DFT results

Crystal & Case & Functional & Migration barrier for O by vacancies along the easiest path [eV] \\
\hline
α-ferric oxide & ion: O, by: vacancy, directions: 1 & r2SCAN+U (on a learned potential's structures, which DFT didn't relax again where its forces were small, with any size correction from that potential's own relaxations) & 1.29 \\